monoclinic gallium niobate(001) surface (C2/m), 6.3 Å thick film by DFT-PBEsol -> surface energy 0.67 J/m²
SnGe4SeTe4 (Cm), neutral Te vacancy (site 4 of 4), 30-atom cell, from the pure elements by PET-OMat-S (machine-learned potential) (remark: doubtful: it includes the strain energy of another functional's geometry) -> formation energy 2.12 eV
ZnCoBr4, 2D sheet by DFT (LDA) -> magnetic moment 0.50 μB per atom
rutile rhodium dioxide(001) surface, 6.2 Å thick film by DFT-PBE -> surface energy 1.71 J/m²
cubic Ru3Al (Fm-3m) by DFT (LDA) -> density of states within about 0.4 eV of the Fermi level 1.227 states/eV per atom
w-aluminum nitride(10-10) surface, 8.1 Å thick film by HSE06@PBE -> calculated smallest direct gap 3.809 eV; vs experimental value: bulk AlN (P63mc): band gap 6.28 eV
hexagonal TiNbMn4 (P63mc) by PET-OMat-S (machine-learned potential) -> elastic constant C44 49.99 GPa, highest zone-centre vibration of the computed cell 334.8 cm⁻¹
orthorhombic nickel chromate (Cmcm), substitutional Nb impurity at the Cr site, with 16.7% niobium by WC -> net spin moment of the cell 11 μB, largest spin moment on one atom 1.382 μB
monoclinic aluminium chloride (C2/m) by DFT-HSE06 -> calculated band gap 6.53 eV
Rb4TiSe4 (P-43m), neutral Rb vacancy, 36-atom cell by DFT-PBE -> net spin moment of the cell 0.942 μB, largest spin moment on one atom 0.259 μB
rhombohedral ordered PbS0.75Se0.25(11-20) surface (R-3m), 8.4 Å thick film by PET-MAD-S 1.6 (machine-learned potential) -> surface energy 0.28 J/m²
monoclinic Bi4TeSe2 (C2/m) by PBE+D3(BJ) -> energy of mixing from Bi4Te3 and Bi4Se3 in the R-3m structure 13.34 meV/atom